With r²SCAN+rVV10, we obtain for vacancy-compensated Gd-doped Pca2₁ HfO2, Gd on 12.5% of cation sites and vacancies on 3.12% of O sites (clamped to the polar phase's (111) plane at 0% biaxial strain, in its own lowest orientation, one quasi-random Hf28Gd4O62 cell) (remark: not checked against measurements) a shortest lattice parameter of the pseudocubic cell of 5.074 Å, a bpc (apc ≤ bpc ≤ cpc) of 5.125 Å and a largest pseudocubic lattice parameter of 5.250 Å.
With DFT-LDA, we obtain for the noncentrosymmetric orthorhombic Pca2₁ polymorph of Hf0.5Zr0.5O2 (clamped to the polar phase's (011) plane at -3% biaxial strain, in its own lowest orientation, one quasi-random Hf16Zr16O64 cell) (remark: not checked against measurements) a shortest lattice parameter of the pseudocubic cell of 5.009 Å, a bpc (apc ≤ bpc ≤ cpc) of 5.014 Å and a largest pseudocubic lattice parameter of 5.042 Å.
Calculations on non-polar orthorhombic (Pbcn) Hf0.5Zr0.5O2 with Ge on 3.12% of the cation sites and Ce on 3.12% of the cation sites (stress-free, one quasi-random Hf15Zr15GeCeO64 cell) with r²SCAN (remark: not checked against measurements) yield a shortest lattice parameter of the pseudocubic cell of 4.952 Å, a bpc (apc ≤ bpc ≤ cpc) of 5.219 Å and a largest pseudocubic lattice parameter of 5.711 Å.
Calculations on vacancy-compensated Y-doped Pca2₁ HfO2, Y on 6.25% of cation sites and vacancies on 1.56% of O sites (clamped to the polar phase's (111) plane at +2% biaxial strain, in its own lowest orientation, one quasi-random Hf30Y2O63 cell) with DFT-LDA (remark: not checked against measurements) yield a shortest lattice parameter of the pseudocubic cell of 5.035 Å, a bpc (apc ≤ bpc ≤ cpc) of 5.060 Å and a largest pseudocubic lattice parameter of 5.232 Å.